Q: What does r2SCAN+rVV10 give for Ca2DyRuO6 (C2/m)?
A: The splitting between the lowest and next conduction bands at the conduction band minimum is 0.40 eV, the minimum energy spacing between the highest and second-highest valence bands near the band edge is 0.10 eV, the m_h* along the lightest direction is 3.01 m0, the hole effective mass in the heaviest direction is 5.43 m0, the splitting between the spin-up and spin-down valence band maxima is 0.00 eV and the VB1–VB2 splitting at the VBM is 0.25 eV.

Task: estimate the r2SCAN+rVV10 result for Tl2PbMo2O8 (R-3m).
Answer: splitting between the lowest and next conduction bands at the conduction band minimum 0.00 eV, minimum energy spacing between the highest and second-highest valence bands near the band edge 0.22 eV, m_h* along the lightest direction 1.48 m0, hole effective mass in the heaviest direction 3.09 m0, splitting between the spin-up and spin-down valence band maxima 0.00 eV and VB1–VB2 splitting at the VBM 0.38 eV

Q: What does r2SCAN+rVV10 give for post-perovskite Al2O3?
A: The splitting between the lowest and next conduction bands at the conduction band minimum is 2.15 eV, the minimum energy spacing between the highest and second-highest valence bands near the band edge is 0.66 eV, the m_h* along the lightest direction is 0.48 m0, the hole effective mass in the heaviest direction is 5.83 m0, the splitting between the spin-up and spin-down valence band maxima is 0.00 eV and the VB1–VB2 splitting at the VBM is 0.82 eV.

Q: What does r2SCAN+rVV10 give for LiGaSe2 (Pna21)?
A: The splitting between the lowest and next conduction bands at the conduction band minimum is 0.55 eV, the minimum energy spacing between the highest and second-highest valence bands near the band edge is 0.03 eV, the m_h* along the lightest direction is 0.44 m0, the hole effective mass in the heaviest direction is 2.04 m0, the splitting between the spin-up and spin-down valence band maxima is 0.00 eV and the VB1–VB2 splitting at the VBM is 0.11 eV.

Q: What does r2SCAN meta-GGA give for BaZnO2 (P3121)?
A: The splitting between the lowest and next conduction bands at the conduction band minimum is 1.61 eV, the minimum energy spacing between the highest and second-highest valence bands near the band edge is 0.00 eV, the m_h* along the lightest direction is 3.95 m0, the hole effective mass in the heaviest direction is 4.51 m0, the splitting between the spin-up and spin-down valence band maxima is 0.00 eV and the VB1–VB2 splitting at the VBM is 0.08 eV.

Task: estimate the r2SCAN meta-GGA result for TbAgSe2 (I41md).
Answer: splitting between the lowest and next conduction bands at the conduction band minimum 0.23 eV, minimum energy spacing between the highest and second-highest valence bands near the band edge 0.00 eV, m_h* along the lightest direction 0.34 m0, hole effective mass in the heaviest direction 4.30 m0, splitting between the spin-up and spin-down valence band maxima 0.00 eV and VB1–VB2 splitting at the VBM 0.00 eV

Q: What does r2SCAN meta-GGA give for hexagonal delafossite CuScO2?
A: The splitting between the lowest and next conduction bands at the conduction band minimum is 0.69 eV, the minimum energy spacing between the highest and second-highest valence bands near the band edge is 0.00 eV, the m_h* along the lightest direction is 2.38 m0, the hole effective mass in the heaviest direction is 11.01 m0, the splitting between the spin-up and spin-down valence band maxima is 0.00 eV and the VB1–VB2 splitting at the VBM is 0.00 eV.

Q: What does r2SCAN meta-GGA give for CuBe2GaS4 (I-42m)?
A: The splitting between the lowest and next conduction bands at the conduction band minimum is 0.15 eV, the minimum energy spacing between the highest and second-highest valence bands near the band edge is 0.00 eV, the m_h* along the lightest direction is 0.93 m0, the hole effective mass in the heaviest direction is 1.11 m0, the splitting between the spin-up and spin-down valence band maxima is 0.00 eV and the VB1–VB2 splitting at the VBM is 0.00 eV.

Task: estimate the r2SCAN+rVV10 result for cubic ZnS.
Answer: splitting between the lowest and next conduction bands at the conduction band minimum 4.14 eV, minimum energy spacing between the highest and second-highest valence bands near the band edge 0.00 eV, m_h* along the lightest direction 0.74 m0, hole effective mass in the heaviest direction 0.74 m0, splitting between the spin-up and spin-down valence band maxima 0.00 eV and VB1–VB2 splitting at the VBM 0.00 eV
Measurements on ZnS (F-43m) find a hole mass of 0.59 m_e (zincblende, 300 K).

Q: What does r2SCAN meta-GGA give for Ba3Hf2O7 (I4/mmm)?
A: The splitting between the lowest and next conduction bands at the conduction band minimum is 0.19 eV, the minimum energy spacing between the highest and second-highest valence bands near the band edge is 0.00 eV, the m_h* along the lightest direction is 1.48 m0, the hole effective mass in the heaviest direction is 4.80 m0, the splitting between the spin-up and spin-down valence band maxima is 0.00 eV and the VB1–VB2 splitting at the VBM is 0.25 eV.

Task: estimate the r2SCAN meta-GGA result for CuHg2AlS4 (I-4).
Answer: splitting between the lowest and next conduction bands at the conduction band minimum 1.76 eV, minimum energy spacing between the highest and second-highest valence bands near the band edge 0.00 eV, m_h* along the lightest direction 1.14 m0, hole effective mass in the heaviest direction 1.25 m0, splitting between the spin-up and spin-down valence band maxima 0.00 eV and VB1–VB2 splitting at the VBM 0.00 eV

Q: What does r2SCAN meta-GGA give for CaB2C6 (Fmm2)?
A: The splitting between the lowest and next conduction bands at the conduction band minimum is 2.71 eV, the minimum energy spacing between the highest and second-highest valence bands near the band edge is 2.41 eV, the m_h* along the lightest direction is 0.17 m0, the hole effective mass in the heaviest direction is 31.96 m0, the splitting between the spin-up and spin-down valence band maxima is 0.00 eV and the VB1–VB2 splitting at the VBM is 2.91 eV.